We ran r2SCAN on iridium diffusion by exchange with a vacancy in Nb4N3 (I4/mmm) (Nb-site substitutional–vacancy pair, vacancy also on the Nb site) (remark: not checked against measurements; the host rearranges differently round the pair and the lone vacancy) and found that its vacancy–solute binding energy, positive for attraction is 0.65 eV.